DFT results

We ran DFT-LDA on SnSi$_5$Ge$_5$C (space group No. 6) (remark: doubtful: it includes the strain energy of another functional's geometry) and found that its mixing enthalpy with respect to Pm SnSi$_5$Ge$_6$ and Pm SnSi$_5$C$_6$ is 189.4 meV per atom.